## C (space group Fd-3m), Ti on C's site, net spin 1 μB at charge +1 and 0 μB at charge 0
DD-r²SCAN results
remark: such values missed their lab check
ΔE_rel at q = +1, initial geometry q = 0: 0.25 eV
Huang-Rhys parameter for charge state +1, from the relaxed geometry of charge state 0: 3.6
effective phonon energy ħΩ in charge state +1, along the +1/0 configuration coordinate: 69 meV
ΔE_rel at q = 0, initial geometry q = +1: 0.28 eV
Huang-Rhys parameter for charge state 0, from the relaxed geometry of charge state +1: 3.8
effective phonon energy ħΩ in charge state 0, along the +1/0 configuration coordinate: 75 meV

## amorphous Ga2O3, Ga atom (bonded to 5 O; 3.79 Å from the defect) at interstitial H (charge -1; as H on metal; nearest metals Ga at 1.6 Å, Ga at 2.8 Å, Ga at 2.9 Å, Ga at 3.0 Å and Ga at 3.2 Å)
DFT (r2SCAN) results
remark: not checked against measurements; a learned potential made the glass; usually not the lowest form at this charge; without the cell's charged background, about 0.2 eV higher per unit of positive charge; with the core hole its sign may differ
Ga 1s XPS binding energy shift (initial-state approximation) referenced to the mean of all Ga sites in the defect-free film: -0.16 eV
initial-state chemical shift of the Ga 1s XPS binding energy from the same atom's defect-free value: -0.24 eV

## CaCu9Cd2 (space group P4/mbm), r2SCAN structure
HSE06 + Boltzmann transport with a constant mean free path results
remark: not checked against measurements
transverse orbital magnetoresistance Δρ/ρ at Bλ = 100 T nm (averaged over three axes): 9.4 %
transverse orbital magnetoresistance Δρ/ρ at Bλ = 1000 T nm (averaged over three axes): 130 %
orbital Δρ∥/ρ0 averaged over three axes at Bℓ = 100 T·nm: 5.2 %
orbital Δρ∥/ρ0 averaged over three axes at Bℓ = 1000 T·nm: 49 %

## amorphous phase of As2Se3, reaction As-Se + HF → As-F + H-Se of one molecule with one As-Se bond, at one 2.41 Å bond picked for a low transition state, with the attacked As bonded to 3 Se, and the leaving Se to 2 As at an angle of 89° to the bond
transition-state theory on r²SCAN+rVV10 results
remark: not checked against measurements; a learned potential made the glass; no tunnelling or back reaction
pre-exponential factor including the ZPE term at 25 °C (log10 of the value in s⁻¹): 14.3
log10 rate coefficient (s⁻¹, molecule already at the bond, 400 °C): 5.7
log10(r/s⁻¹) for the per-bond rate r at 400 °C and an equilibrium gas pressure of 1 bar: 2.2
pre-exponential factor including the ZPE term at 400 °C (log10 of the value in s⁻¹): 13.2
log10 rate coefficient (s⁻¹, molecule already at the bond, 900 °C): 8.5
log10(r/s⁻¹) for the per-bond rate r at 900 °C and an equilibrium gas pressure of 1 bar: 3.9

## amorphous Ga-Zn-O with Ga:Zn = 1:2, O atom (bonded to 3 Zn; 3.05 Å from the defect) at an O vacancy holding two H (charge +2; as one H on metal and a hydroxyl; the missing O was bonded to 1 Ga and 3 Zn; nearest metals Zn at 1.7 Å, Zn at 2.0 Å, Zn at 2.9 Å, Ga at 3.0 Å and Zn at 3.1 Å)
DFT (r2SCAN) results
remark: not checked against measurements; a learned potential made the glass; includes a lasting rearrangement of the glass; without the cell's charged background, about 0.2 eV higher per unit of positive charge; with the core hole its sign may differ
O 1s XPS binding energy shift (initial-state approximation) referenced to the mean of all O sites in the defect-free film: -0.56 eV
initial-state chemical shift of the O 1s XPS binding energy from the same atom's defect-free value: 0.17 eV

## tungsten (space group Im-3m), ordered alloy with Os on 1 of 16 W sites, neutral W15Os cell of symmetry Pm-3m, in tension along [100], other stresses relaxed
DFT (r2SCAN) results
remark: not checked against measurements; earlier instabilities weren't tested
ideal tensile strength (first maximum of the true stress): 28.6 GPa
ε_eng at peak tensile stress: 12.5 %
relative change in ideal tensile strength (ITS) compared with the undoped material: -11.6 %

## CH3CHCH2N(CH3)CH3 adsorbed on the NiSi (010) facet terminated by nickel and silicon (b axis shortest, c axis longest)
rev-vdW-DF2 results
remark: this method missed its lab check
ΔEf (vs. CH4(g), NH3(g), H2(g)): 2.37 eV

## reaction CoCp(CO)2* → CoCp(CO)* + CO* on Si-terminated CoSi2(111) precovered with 5.4 CH3 per nm², 1.49 nm² cell
harmonic transition-state theory on optB88-vdW//rev-vdW-DF2 results
remark: the same calculation in rev-vdW-DF2 missed its lab check on clean surfaces' barriers; the surface itself rearranges; may be too fast, as any rise to the separated fragments isn't counted
lg(k_fwd/s⁻¹) at 200 °C: 10.9
lg(k_fwd/s⁻¹) at 300 °C: 11.3
lg(k_fwd/s⁻¹) at 400 °C: 11.6
decadic logarithm of the reactive sticking coefficient at 300 °C in the absence of blocking by the layer: 0.0

## W(OH)2Cl3···H2O precursor complex on the gas-phase protolysis pathway to W(OH)3Cl2 + HCl, doublet
PW6B95-D3(BJ)//ωB97X-D3(BJ) results
remark: not checked against measurements; strong spin-orbit coupling is left out
enthalpy change from the free reactants at 298 K: -63.8 kJ/mol

## alpha-aluminum oxide (space group R-3c), Ga dopant on an Al site next to a Cl dopant on an O site, charge +1, atom: Al with 5 O at 1.77 to 2.04 Å and 1 Cl at 2.25 Å, 2.3 Å from the defect
DFT (r2SCAN) results
ground-state Bader charge of Al: 2.51 e
shift in the QTAIM atomic charge of Al from its value in the defect-free crystal: -0.01 e

## gallium(III) nitride, Li dopant on a Ga site next to a Ge dopant on a Ga site, charge +1, spin 1, about C1 symmetry, nucleus: Ge with 4 N at 1.83 to 1.90 Å, part of the defect, 3.87 Å from the atom with the most spin
hybrid DFT (HSE06) results
remark: the isotropic part lacks core polarization
isotropic component of the germanium-73 hyperfine tensor: 0.37 MHz
anisotropic ⁷³Ge hyperfine coupling constant b (A∥ = a + 2b): -0.04 MHz

## amorphous HfOF2, top Hf atom (originally bonded to 6 F) carrying 1 TMEDA (TMEDA = tetramethylethylenediamine), 1.39 nm² cell
r²SCAN+rVV10 results
remark: one site of one small amorphous model
atomic charge of Hf from Bader analysis: 2.84 e
total Bader charge of the ligands: 0.28 e
Δz of the Hf atom (positive outward): 0.31 angstrom
shortest hafnium–surface bond length: 2.09 angstrom
number of bonds still linking the Hf atom to the surface: 5